Simulation summary

compound; system; theory; remark; vertical level above valence band of 4H-SiC (charge -1 to -2) [eV]; relaxation energy after the vertical transition (charge -1 to -2) [eV]; vertical level above valence band of 4H-SiC (charge -2 to -1) [eV]; relaxation energy after the vertical transition (charge -2 to -1) [eV]; mass-weighted displacement ΔQ between the charge states (-1/-2) [amu^½ Å]
V_Si near the SiO2/4H-SiC(1-100) interface; on the 4H-SiC side, 3.8 Å from interface 2, site with 4 C nearest neighbors; HSE06 hybrid DFT; "one site in one model; a metastable level; this method missed its lab check"; 2.83; 0.41; 2.01; 0.41; 1.1